Calculated properties

crystal  case  functional  remark  result
amorphous phase of La2Si2O7  reaction Si-O + HCl → Si-Cl + H-O of one molecule with one Si-O bond, one representative site, d(Si–O) = 1.66 Å, ∠Si–O–Si = 118°, attacked Si bound to 4 O, leaving O to 2 Si  r2SCAN+rVV10  this method missed its lab check on reaction energies; a learned potential made the glass; other bonds change too; the search is unsure in glasses with a metal; the molecule splits at another bond first  reaction energy (from the free gas and the empty glass, negative if favourable) 1.26 eV
gaseous SbBr2(NH2)  name: amidodibromoantimony  binary-encounter-Bethe (BEB) theory on G0W0 levels//ωB97X-D3(BJ)  this method missed its lab check  peak total electron-impact ionization cross section 16.0 Å²
Si(111) surface with each outermost Si atom capped by one Cl atom  F atom (bonded to Si of the surface; F-surface Si 1.64 Å) of reacted XeF2 (split into Xe (with no bond to the surface) and 2 × F (on Si)), adsorbate coverage of 0.87 per nm²  r2SCAN on r2SCAN+rVV10 geometries  other products may be lower  Bader charge of F (ground state) -0.90 e; Bader charge of F (with the core hole, counting its charge) -0.11 e; adsorbate's gain of Bader electrons with the core hole (which overstates the charge transfer) 0.17
O adatom layer on RuAl(110) terminated by both Al and Ru atoms  supercell area of 1.01 nm²  optB88-vdW//rev-vdW-DF2  not checked against measurements  mean formation energy per adsorbate (1.0 per nm², against O2(g)) -3.25 eV; mean formation energy per adsorbate (3.9 per nm², against O2(g)) -3.28 eV; mean formation energy per adsorbate (5.9 per nm², against O2(g)) -3.28 eV; mean formation energy per adsorbate (7.9 per nm², against O2(g)) -3.29 eV